Computed values

At the Boltzmann equation in r2SCAN level, Hf₆PtC₄ [Cmcm, #63] (remark: without scattering by electrons; metallic, and in good metals electrons carry most of the heat; the lattice part leaves out scattering by electrons, so may be too high) shows a ratio of the best direction's lattice thermal conductivity to the worst's at 300 K by the Boltzmann equation in r2SCAN of 2.43, a lattice thermal conductivity in its worst direction at 300 K by the Boltzmann equation in r2SCAN of 8.40 W/(m K), a mean lattice thermal conductivity at 300 K by the Boltzmann equation in r2SCAN of 13.86 W/(m K) and a mean lattice thermal conductivity in r2SCAN at 300 K in grains of 50 nm of 6.4 W/(m K).

At the r2SCAN+rVV10 level, Y₆SbP₄ [Cmcm, #63] (remark: the magnetic order is undecided) shows a largest atomic moment of 0.07 μB, a magnetisation of 0.03 T and a size of the spin polarisation at Fermi level of 19 %.

At the DFT (r2SCAN) level, Hf2Zn [I4/mmm] shows a density of 12.02 g/cm³, an energy above competing phases of -14 meV/atom, a cohesive energy of 4.98 eV/atom and a states at Fermi level of 0.67 per eV per atom.

According to DFT (PBEsol), La₄Al₃O₁₀ [I4/mmm, #139] has a volume of 11.5 Å³/atom.

According to r2SCAN+rVV10, RbY(SeO₄)₂ [P3̄m1, #164] has a volume of 18.0 Å³/atom.

At the anisotropic Eliashberg theory in r2SCAN level, TiCuSi [Pnma, #62] shows a superconducting temperature by anisotropic Eliashberg theory in r2SCAN, with any correction for spin-orbit coupling of 0.0 K.

At the DFT (r2SCAN) level, Ba₃ZnIn [Cmcm, #63] shows a net magnetic moment of 0.00 μB/atom.

According to r2SCAN with independent particles and HSE06's gap, α-gallium sesquioxide has a Abbe number of 48.8, a spread of the onset of absorption between polarisations of 0.05 eV, an electronic permittivity by independent particles of 3.68, a limiting solar efficiency of a film 500 nm thick of 0.0 % and an absorption coefficient at 589 nm of 0.00 per μm. Experiment gives Ga2O3 (R-3c) an electronic permittivity of 3.69 (α, corundum).

According to linear response in PBEsol, with spin-orbit coupling, AuPb₃ [I4̄2m, #121] has an electron-phonon coupling λ, with spin-orbit coupling of 1.10.

At the DFT (r2SCAN) level, NiGa₂Se₄ [P3̄m1, #164] shows a volume of 23.3 Å³/atom.

At the DFT (r2SCAN) level, Na₄Sn [R3̄m, #166] shows a density of 2.43 g/cm³, a cohesive energy of 1.69 eV/atom and a states at Fermi level of 0.212 per eV per atom. In experiments on Na4Sn (phase not stated), the density is 2.315 g/cm³ (298 K).

According to DFT (r2SCAN), a (001) slab of Zr₃Bi [I4̄, #82] has a surface energy of 1.23 J/m2.

According to r2SCAN+rVV10, HfNiBi [F4̄3m, #216] has a volume of 19.8 Å³/atom.

At the rev-vdW-DF2 level, Y3CSb [P4/mbm] shows a formation energy of -0.73 eV/atom.

According to r2SCAN+rVV10, Sc₅Sb₄S [I4/m, #87] has a net magnetic moment of 0.00 μB/atom.

According to G0W0 with the Bethe-Salpeter equation (from r2SCAN), Bi₂TiO₅ [Cmc2₁, #36] has a theoretical optical gap by G0W0 and the Bethe-Salpeter equation of 4.10 eV, an energy of the lowest direct exciton by G0W0 and the Bethe-Salpeter equation of 4.10 eV and a theoretical binding energy of the exciton that the optical gap counts of 0.24 eV.

According to DFT (r2SCAN), BaSn₅ [P6/mmm, #191] has a density of 6.66 g/cm³, an energy above competing phases of 69 meV/atom, a cohesive energy of 3.34 eV/atom and a states at Fermi level of 0.48 per eV per atom.

At the DFT (r2SCAN) level, LuRhO₃ perovskite shows a bulk modulus of 211 GPa.

According to DFT (PBEsol), Ti₅Te₄ [I4/m, #87] has a formation energy of -0.74 eV/atom.

According to DFT (r2SCAN), CsPt₂Se₃ [R3̄m, #166] has a volume of 28.9 Å³/atom.

According to DFT (r2SCAN), kilchoanite (tricalcium disilicate) has a density of 3.00 g/cm³, an energy above competing phases of 1 meV/atom and a cohesive energy of 6.26 eV/atom. Experimentally, Ca3Si2O7 (Ima2) has a density of 3.002 g/cm³ (kilchoanite, from X-ray cell).

According to HSE06+D3, Mg₂In₂TeS₄ [P3̄m1, #164] has a density of 4.24 g/cm³ and an energy above competing phases of 124 meV/atom.

According to r2SCAN+U, MnVO4 [Imma] has a shear modulus of 72 GPa and a Young's modulus of 182 GPa.

At the r2SCAN+rVV10 level, CuAlSnS₄ [Imma, #74] shows a volume of 18.8 Å³/atom.

At the r2SCAN+rVV10, with independent particles level, MgAg3Sn [Cmcm] shows a film's extinction coefficient k at 193 nm of 1.49 and a film's refractive index n at 193 nm of 0.88.

At the r2SCAN+rVV10 level, Sn₃Sb₄ [R3̄m, #166] shows a density of 6.87 g/cm³, an energy above competing phases of 16 meV/atom, a cohesive energy of 3.08 eV/atom and a states at Fermi level of 0.35 per eV per atom.

At the HSE06 with spin-orbit coupling, on the junction's k-mesh level, wurtzite-derived Zn₂PN₃ shows a theoretical band gap of the junction's crystal, with spin-orbit coupling of 4.17 eV.

According to DFT (r2SCAN), TiFeAs [Pnma, #62] has a net magnetic moment of 0.00 μB/atom.

According to Boltzmann equation in r2SCAN+rVV10, MgIn₂SnAs₄ [I4̄2m, #121] has a share of the lattice thermal conductivity that is tunnelling between modes at 300 K by the Boltzmann equation in r2SCAN of 0.69 %, a ratio of the best direction's lattice thermal conductivity to the worst's at 300 K by the Boltzmann equation in r2SCAN of 1.01, a lattice thermal conductivity in its worst direction at 300 K by the Boltzmann equation in r2SCAN of 12.49 W/(m K), a mean width of the phonons, as a share of their frequency, at 300 K by the Boltzmann equation in r2SCAN of 0.86 % and a mean lattice thermal conductivity in r2SCAN with dispersion forces at 300 K of 12.6 W/(m K).

According to r2SCAN+rVV10, Hg3ZnTe4 [I-42m] has a shear modulus of 16 GPa and a Young's modulus of 42 GPa.

At the DD-r2SCANH with spin-orbit coupling level, CsLi₂BS₃ [Pnma, #62] shows a theoretical band gap of 5.36 eV.

At the r2SCAN+rVV10 level, a (001) slab of Ag₃GeTe₄ [I4̄2m, #121] shows a surface energy of 0.42 J/m2.